| Compound | Space group | System | Theory | Result |
|---|---|---|---|---|
| Ba$_{2}$CoSe$_{4}$ | P2/m | - | r²SCAN+rVV10 | density 4.84 g/cm³; energy above competing phases 156 meV/atom; cohesive energy 4.26 eV/atom |
| KSc$_{2}$InSe$_{4}$ | P2/m | start: r²SCAN | GW (G₀W₀@r²SCAN) | computed band gap 1.63 eV |
| Mo$_{3}$Ru$_{3}$H$_{4}$ | P3m1 | - | r²SCAN | computed band gap 0.00 eV |
| Cs2SrPbSn3 | P21/m | temperature: 300, doping: 20 | r²SCAN with spin-orbit coupling | conductivity mass with 10²⁰ electrons per cm³ at 300 K 0.91 mₑ; peak power factor with electrons at 300 K for 10 fs 16.2 μW/(cm K²); peak power factor with electrons at 300 K for 10 fs along the best axis 33.0 μW/(cm K²); conductivity mass with 10²⁰ holes per cm³ at 300 K 0.69 mₑ; peak power factor with holes at 300 K for 10 fs 11.0 μW/(cm K²); peak power factor with holes at 300 K for 10 fs along the best axis 26.1 μW/(cm K²) |